- adsorbate-free Cu(100), surface Cu atom (bonded to H and 8 Cu, and to Cl of the adsorbate; 0.1 Å above the adsorbate-free surface's top heavy atom) beside reacted HCl (split into Cl (on Cu) and H (on Cu)), adsorbate coverage of 0.99 per nm²: r²SCAN+rVV10 (remark: other products may be lower) d_Cu-H 1.84 angstrom, smallest bonded Cu–Cu distance 2.47 angstrom, d_max(Cu–Cu) 2.60 angstrom, bond length between surface Cu and adsorbate Cl 2.45 angstrom